DFT results

## monoclinic HfO2 (space group P21/c), interstitial Ti, net spin 1 μB at charge +3 and 0 μB at charge +2
r2SCAN results
remark: the spin is unsure; such values missed their lab check
E(q = +3, Req of q = +2) − E(q = +3, Req of q = +3): 0.84 eV
Huang–Rhys factor for lattice relaxation after the charge-state change +2 → +3, evaluated in charge state +3: 25
effective vibrational quantum ħΩ at charge +3 along the generalized coordinate Q between charge states +3 and +2: 26 meV
E(q = +2, Req of q = +3) − E(q = +2, Req of q = +2): 0.87 eV
Huang–Rhys factor for lattice relaxation after the charge-state change +3 → +2, evaluated in charge state +2: 28
effective vibrational quantum ħΩ at charge +2 along the generalized coordinate Q between charge states +3 and +2: 24 meV